Computed values

Fe7Sn4 (P-6m2) by DFT (LDA) => magnetic moment 1.3 μB/atom